gas-phase reaction ZrCpCl3 → ZrCl3 + Cp by PBE0-D3(BJ) → shortest Zr-C bond length to the leaving ligand in the reactant 2.486 Å, largest Zr-C separation between the centre and the leaving ligand in the reactant 2.494 Å, total Mayer-Wiberg bond order to the leaving ligand 1.30, net charge on the dissociating ligand in the undissociated reactant from Bader analysis -0.38 e, non-ZPE-corrected dissociation energy to fragments in their unrelaxed geometries 477 kJ mol⁻¹